{"compound": "Zn segregated to the coincidence interface between W(001) and TiN(001)", "system": "minimum-energy site, areal solute density 1/0.80 nm⁻², commensurate 8:9 surface cells, θ = 45°, ε(TiN) = -0.2%, -0.2%", "method": "r2SCAN meta-GGA", "remark": "an idealized interface, with no sites tried inside the TiN", "smallest Zn-Ti spacing around the Zn solute [Å]": 2.55, "smallest Zn-W spacing around the Zn solute [Å]": 2.57, "smallest Zn-N spacing around the Zn solute [Å]": 3.12, "Bader charge of solute Zn [e]": -0.38, "atomic volume of the Zn solute (Voronoi) [Å^3]": 15.6}